Task: estimate the PET-MAD-S 1.6 (machine-learned potential) result for zirconium at the tantalum position in MgTaNi2 in P4/mmm, No. 123 (1-in-8 replacement).
Answer: energy of substitution -0.34 eV

Q: What does PET-OMat-S (machine-learned potential) give for platinum at the cobalt position (next to 7 Si) in Ru3Co5Si8 in R3, No. 146 (1-in-10 replacement)?
A: The energy of substitution is 0.16 eV.

Task: estimate the DFT-r2SCAN result for Zr substituting for Mn in MnAl in Pm-3m (1 in 16).
Answer: energy of substitution 0.60 eV

Task: estimate the DFT-r2SCAN result for phosphorus at the sulfur position in In2S2Se in I41md, No. 109 (1-in-16 replacement).
Answer: energy of substitution 2.22 eV

Task: estimate the vdW-DF-cx result for lithium at the bismuth position in anti-ThCr2Si2-type La2BiO2 (1-in-5 replacement) (remark: doubtful: it includes the strain energy of another functional's geometry).
Answer: energy of substitution 1.52 eV

Task: estimate the DFT-PBEsol result for Na substituting for Zr in Ti4Zr2C5 in C2/m (1 in 6).
Answer: energy of substitution 4.35 eV

Task: estimate the PET-OMAD-S (machine-learned potential) result for silicon at the gallium position in Mg4Au3Ga in P4/mmm, No. 123 (1-in-4 replacement).
Answer: energy of substitution 0.51 eV

Q: What does MACE-MPA-0 (machine-learned potential) give for W substituting for Sn in IrSn in P-3m1 (1 in 18)?
A: The energy of substitution is 1.13 eV.

Task: estimate the DFT-r2SCAN result for osmium at the ruthenium position in YRu4P2 in P42/mnm, No. 136 (1-in-16 replacement).
Answer: energy of substitution 0.42 eV

Q: What does LAK give for Pb substituting for Nb in C15 NbCr2 in Fd-3m (1 in 8) (remark: doubtful: it includes the strain energy of another functional's geometry)?
A: The energy of substitution is 1.96 eV.

Q: What does r2SCAN+D3(BJ)-ATM give for potassium at the lanthanum position in LaCu4In in F-43m, No. 216 (1-in-4 replacement)?
A: The energy of substitution is 2.59 eV.

Task: estimate the DFT-PBEsol result for calcium at the magnesium position (2-fold site) in BaMg5Au2 in Immm, No. 71 (1-in-20 replacement).
Answer: energy of substitution 0.09 eV

Task: estimate the BEEF-vdW result for tantalum at the niobium position in TiNb2Mo3 in P4/mmm, No. 123 (1-in-8 replacement).
Answer: energy of substitution -0.09 eV

Q: What does DFT-PBEsol give for gold at the germanium position in chalcopyrite ZnGeP2 in I-42d, No. 122 (1-in-8 replacement) (remark: doubtful)?
A: The energy of substitution is 1.71 eV.

Task: estimate the DFT-PBEsol result for tin at the germanium position (site 2 of 3) in Ge3Zr2TiO9 in P3, No. 143 (1-in-9 replacement).
Answer: energy of substitution -0.37 eV

Task: estimate the r2SCAN+D3(BJ)-ATM result for iridium at the aluminum position in chalcopyrite AgAlS2 (1-in-8 replacement).
Answer: energy of substitution 4.84 eV

Q: What does DFT-PBEsol give for Zr substituting for Y (site 2 of 2) in Y4ZnC2Bi in P-6m2 (1 in 16)?
A: The energy of substitution is -0.72 eV.

Task: estimate the DFT-PBEsol result for tin at the gallium position (site 1 of 3) in Sr2Au3CuGa4 in C222, No. 21 (1-in-12 replacement).
Answer: energy of substitution 0.07 eV

Q: What does DFT-HSE06 give for zinc at the aluminum position (site 5 of 5) in Ni2Al9 in P21/c, No. 14 (1-in-36 replacement)?
A: The energy of substitution is 0.20 eV.

Task: estimate the r2SCAN+SOC result for lead at the zirconium position (17-fold site) in Zr5Ga3O in P63/mcm, No. 193 (1-in-20 replacement) (remark: doubtful: it includes the strain energy of another functional's geometry).
Answer: energy of substitution 2.43 eV

Q: What does DFT-r2SCAN give for Ba substituting for Cs (site 2 of 2) in Cs2GeSe4 in C2/m (1 in 12)?
A: The energy of substitution is -0.54 eV.

Q: What does DFT-HSE06 give for nickel at the platinum position in Ra2ScPtO6 in Fm-3m, No. 225 (1-in-4 replacement) (remark: doubtful: it includes the strain energy of another functional's geometry)?
A: The energy of substitution is 0.16 eV.

Task: estimate the DFT-PBEsol result for molybdenum at the tantalum position (site 2 of 3) in Ta2NbW3 in C2/m, No. 12 (1-in-12 replacement).
Answer: energy of substitution -0.07 eV

Q: What does DFT-r2SCAN give for lead at the tin position in Sr2Ni4SnAs3 in P-4m2, No. 115 (1-in-4 replacement)?
A: The energy of substitution is 0.67 eV.